Simulation summary

Q: What does rev-vdW-DF2 give for a neutral Mo-on-Ta antisite defect (Mo(Ta)) (next to 2 Mo and 6 Ta) in TaMo (R-3m) (32-atom host supercell, Ta-rich regime) (remark: doubtful: it includes the strain energy of another functional's geometry)?
A: The formation energy is -0.13 eV.

Q: What does DFT-PBEsol give for a Sn atom occupying an In lattice site (Sn(In)) in InOF (Fddd) (1/8 substitution)?
A: The theoretical widest gap near the Fermi level is 0.951 eV and the theoretical gap between filled and empty levels is 0.000 eV.

Task: estimate the revPBE result for CoCuO4 (Cmmm).
Answer: magnetic moment 0.34 μB/atom

Q: What does r2SCAN+rVV10 give for Ag12Sn3Sb (Pmm2)?
A: The density of states within about 0.4 eV of the Fermi level is 0.244 states/eV per atom.

Q: What does WC give for a 2D slab of HfPt3S3Te2Se3 (remark: doubtful)?
A: The electron affinity is 4.71 eV.

Q: What does WC give for HfTi2VO8 (Pm)?
A: The largest spin moment on one atom is 0.972 μB.

Task: estimate the DFT-PBEsol result for the (11-20) RuIr surface (P-6m2) (6.8 Å thin film).
Answer: surface energy 3.71 J/m2

Q: What does DFT-PBEsol give for a Pb atom occupying an Al lattice site (Pb(Al)) in YGaAl2N4 (P-42m) (1/8 substitution)?
A: The net spin moment of the cell is 0.924 μB and the largest spin moment on one atom is 0.125 μB.

Task: estimate the DFT-PBE result for the (001) surface of Ta2Mo (Fmmm) (20.4 Å film).
Answer: surface energy 2.49 J/m2

Task: estimate the hybrid DFT (HSE06) result for a neutral S-on-Mo antisite defect (S(Mo)) in a sheet of MoS2 (biaxial strain ε∥ = -2.4%, cell size 36 atoms).
Answer: theoretical gap between filled and empty levels 0.811 eV

Task: estimate the MACE-MPA-0 (machine-learned potential) result for a neutral Sc vacancy (V(Sc)) in Mg2Sc (P63/mmc) (24-atom host supercell, Mg-rich regime).
Answer: formation energy 1.58 eV

Task: estimate the HSE06@PBE result for potassium replacing rubidium in cubic perovskite rubidium calcium fluoride (1 in 7).
Answer: theoretical widest gap near the Fermi level 8.667 eV and theoretical gap between filled and empty levels 8.667 eV
In the lab, undoped RbCaF3 (perovskite, Pm-3m) shows a band gap of 10.8 eV (impurity luminescence excitation spectrum).

Q: What does DFT-PBE give for Ta2CrWN4 (Pm) (remark: doubtful: it includes the strain energy of another functional's geometry)?
A: The energy of mixing from TaWN2 and TaCrN2 in the P-6m2 structure is -45.88 meV/atom.

Q: What does GFN1-xTB (tight binding) give for CoNiSi4 (P4/mmm)?
A: The volume is 14.2 Å³/atom.

Q: What does DFT (LDA) give for the (100) TaV surface (Cmmm) (9.6 Å thin film)?
A: The density of states within about 0.2 eV of the Fermi level is 1.119 states/eV per atom.

Task: estimate the hybrid DFT (HSE06) result for a sheet of Sc2Ge2Se5 (P-3m1) (1 layer).
Answer: theoretical smallest direct gap 1.384 eV